Simulation summary

| crystal | space group | case | method | remark | highest zone-center phonon frequency [cm⁻¹] |
|---|---|---|---|---|---|
| SnHfS₄ | P2/m | +3% biaxial strain in the (100) plane | SevenNet-l3i5+D3(BJ) (machine-learned potential) | without LO-TO splitting | 311 |
| Sc3InN4 | Pm-3m | - | r2SCAN meta-GGA | without LO-TO splitting | 546 |